compound	space group	system	method	result
Cl6Mg2Mn	C2/m, no. 12	2D sheet, 2 monolayers	HISS	conduction band minimum below the vacuum level 2.54 eV
C2Hf4N3Zr	C2/m, no. 12	(100)-oriented surface, 18.6 Å thick layer	HSE12	theoretical energy gap 0.00 eV